According to r²SCAN+rVV10, a PtSSe (Se-Pt-S from the bottom) on SnS2 bilayer with the SnS2 layer on AbC and the PtSSe layer on BcA sites (anion positions in capital letters, lowest plane first, strained to remove the lattice mismatch) (remark: not checked against measurements) has an energy difference ΔE from the AbC AbC configuration of -8.58 meV per unit cell, a van der Waals gap (distance between facing atomic planes) of 3.090 Å, a potential step ΔV (upper minus lower vacuum) of -726.4 mV, an interlayer shear mode (SM) frequency for rigid layers of 17.8 cm^-1, an out-of-plane rigid-layer mode frequency of 30.0 cm^-1 and a net electron gain of the top layer from the bottom layer of -1.15 ×10¹² cm⁻².
At the optB86b-vdW level, SnSSe over ZrS2 (S, Sn and Se planes from the bottom up) at the AbC AbC/AbC BcA midpoint stacking (anion positions in capital letters, lowest plane first, strained to remove the lattice mismatch) (remark: not checked against measurements; sensitive to the choice of valence shells) shows an energy difference ΔE from the AbC AbC configuration of 24.48 meV per unit cell and a van der Waals gap (distance between facing atomic planes) of 3.065 Å.
At the rev-vdW-DF2 level, a bilayer van der Waals heterostructure of CdCl2 on HfSe2 with parallel AbC BcA stacking (anion positions in capital letters, lowest plane first, strained to remove the lattice mismatch) (remark: not checked against measurements; sensitive to the choice of valence shells) shows an energy difference ΔE from the AbC AbC configuration of 10.11 meV per unit cell and a van der Waals gap (distance between facing atomic planes) of 3.117 Å.
According to DFT (LDA), a parallel bilayer of CdI2-type PbBr2 midway between AbC AbC and AbC BcA stacking (anion positions in capital letters, lowest atomic plane first) (remark: not checked against measurements) has an energy difference ΔE from the AbC AbC configuration of 22.08 meV per unit cell and a van der Waals gap (distance between facing atomic planes) of 2.980 Å.
According to r²SCAN+rVV10, the PtSSe/ZrS2 heterobilayer (PtSSe on top, S-Pt-Se from the bottom) with the top layer slid 5/12 of the long cell diagonal from AbC CaB stacking (site labels read bottom to top with capitals for anions, layers strained to one common lattice, AbC AbC stacking at 1/3) (remark: not checked against measurements) has an energy difference ΔE from the AbC AbC configuration of 15.41 meV per unit cell, a van der Waals gap (distance between facing atomic planes) of 2.974 Å and a potential step ΔV (upper minus lower vacuum) of 671.1 mV.
At the DFT (LDA) level, a PtSSe (Se-Pt-S from the bottom) on PtSe2 bilayer with the PtSe2 layer on AbC and the PtSSe layer on BcA sites (anion positions in capital letters, lowest plane first, strained to remove the lattice mismatch) (remark: not checked against measurements) shows an energy difference ΔE from the AbC AbC configuration of 68.22 meV per unit cell, a van der Waals gap (distance between facing atomic planes) of 2.975 Å, a potential step ΔV (upper minus lower vacuum) of -662.2 mV, an interlayer shear mode (SM) frequency for rigid layers of 12.4 cm^-1 and an out-of-plane rigid-layer mode frequency of 28.5 cm^-1.
At the r²SCAN+rVV10 level, a bilayer of PtSSe (Se-Pt-S from the bottom) on HfS2 in AbC BcA stacking (sites lettered from the bottom, anions in capitals, strained to a common lattice) (remark: not checked against measurements) shows an energy difference ΔE from the AbC AbC configuration of 10.85 meV per unit cell, a van der Waals gap (distance between facing atomic planes) of 3.177 Å, a potential step ΔV (upper minus lower vacuum) of -706.9 mV, an interlayer shear mode (SM) frequency for rigid layers of 12.5 cm^-1, an out-of-plane rigid-layer mode frequency of 28.2 cm^-1 and a net electron gain of the top layer from the bottom layer of -0.73 ×10¹² cm⁻².
At the DFT (LDA) level, a parallel bilayer of CdCl2 on SnSe2 midway between AbC AbC and AbC BcA stacking (sites lettered from the bottom, anions in capitals, strained to a common lattice) (remark: not checked against measurements) shows an energy difference ΔE from the AbC AbC configuration of 14.63 meV per unit cell, a van der Waals gap (distance between facing atomic planes) of 3.089 Å and a potential step ΔV (upper minus lower vacuum) of 86.9 mV.
At the HSE06-D3(BJ) on r²SCAN+rVV10 geometries level, a bilayer of BiTeBr (Br-Bi-Te from the bottom) on BiTeBr (Te-Bi-Br from the bottom) midway between AbC AbC and AbC BcA stacking (anion positions in capital letters, lowest atomic plane first) (remark: not checked against measurements; sensitive to the layer spacing, which this method didn't relax) shows an energy difference ΔE from the AbC AbC configuration of 28.00 meV per unit cell.